{"formula": "nickel palladium silicide (NiPdSi2)", "sg": "Pmc21", "case": "(110) surface", "xc": "r²SCAN", "meta-GGA (r2SCAN) adsorption energy for *H [eV]": -0.68, "meta-GGA (r2SCAN) adsorption energy for *S [eV]": -1.434, "E_ads(H) − E_ads(S) (r2SCAN) [eV]": 0.76}
{"formula": "(510) intermetallic Mn3Pd7 surface", "sg": "C2/m", "xc": "r²SCAN", "meta-GGA (r2SCAN) adsorption energy for *H [eV]": -0.53, "meta-GGA (r2SCAN) adsorption energy for *O [eV]": 0.04, "E_ads(H) − E_ads(O) (r2SCAN) [eV]": -0.57}
{"formula": "scandium zirconium nitride (ScZr4N5)", "sg": "I4/m", "xc": "r²SCAN", "meta-GGA (r2SCAN) adsorption energy for *H [eV]": -0.275}
{"formula": "titanium oxide (Ti11O18)", "sg": "P1", "case": "(101) surface", "xc": "r²SCAN", "meta-GGA (r2SCAN) adsorption energy for *H [eV]": -0.136}
{"formula": "HfAg", "sg": "P4/nmm", "case": "(001) surface", "xc": "r²SCAN", "meta-GGA (r2SCAN) adsorption energy for *H [eV]": -0.22}
{"formula": "palladium copper silicide (Pd4Cu3Si)", "sg": "I4/mmm", "xc": "r²SCAN", "meta-GGA (r2SCAN) adsorption energy for *H [eV]": -0.44, "meta-GGA (r2SCAN) adsorption energy for *O [eV]": -0.06, "E_ads(H) − E_ads(O) (r2SCAN) [eV]": -0.39}
{"formula": "tantalum niobium carbide (Ta4Nb2C5)", "sg": "C2/m", "case": "(10-1) surface, slab: large", "xc": "r²SCAN", "meta-GGA (r2SCAN) adsorption energy for *H [eV]": -0.46}
{"formula": "TiAuAl", "sg": "P63/mmc", "case": "(0001) surface", "xc": "r²SCAN", "meta-GGA (r2SCAN) adsorption energy for *H [eV]": -0.05, "meta-GGA (r2SCAN) adsorption energy for *S [eV]": -2.66, "E_ads(H) − E_ads(S) (r2SCAN) [eV]": 2.61}
{"formula": "La2Au5Ge3", "sg": "P4mm", "case": "(103) surface, slab: large", "xc": "r²SCAN", "meta-GGA (r2SCAN) adsorption energy for *H [eV]": -0.26, "r2SCAN E_ad(OOH) [eV]": 2.036, "r2SCAN adsorption energy of H relative to that of OOH [eV]": -2.30}
{"formula": "ZrGe", "sg": "Pnma", "case": "(210) surface", "xc": "r²SCAN", "meta-GGA (r2SCAN) adsorption energy for *H [eV]": -0.11}
{"formula": "(102) intermetallic MnPd3 surface", "sg": "P4/mmm", "xc": "r²SCAN", "meta-GGA (r2SCAN) adsorption energy for *H [eV]": -0.65, "meta-GGA (r2SCAN) adsorption energy for *O [eV]": 0.11, "E_ads(H) − E_ads(O) (r2SCAN) [eV]": -0.76}
{"formula": "scandium magnesium gold silicide (ScMgAu2Si2)", "sg": "P-6m2", "case": "(0001) surface", "xc": "r²SCAN", "meta-GGA (r2SCAN) adsorption energy for *H [eV]": -0.16, "meta-GGA (r2SCAN) adsorption energy for *S [eV]": -2.40, "E_ads(H) − E_ads(S) (r2SCAN) [eV]": 2.24}